DFT results

[RPBE ΔSCF on r2SCAN+rVV10 geometries] (111) face of TiN with NH filling all positions of the missing next nitrogen layer, Ti atom (in Cl2Ti; bonded to 2 Cl, and to 3 N of the surface) of the adsorbed product of the step N-TiCl3* + H → N-TiCl2* + HCl (earlier: TiCl4 binds at N-H and loses Cl as HCl), coverage = 1.08/nm2 (remark: not checked against measurements; an idealized termination; the product may have lower forms; less sure for a transition metal in a compound): shift in Ti 2p3/2 core ionisation energy (binding energy plus adsorbate-free surface work function) relative to titanium attached to 4 Cl in TiCl4 gas = -6.90 eV
[PBEsol ΔSCF on r2SCAN+rVV10 geometries] bare rutile TiO2(110), Ti atom (in Cl3Ti; bonded to 3 Cl, and to 3 O of the surface) of the adsorbed product of the step TiCl4 → TiCl3* + Cl*, coverage 0.87 per nm² (remark: its lab check passed, but had no case like this; the product may have lower forms; less sure for a transition metal in a compound): Ti 2p3/2 CLS relative to the substrate component = -0.19 eV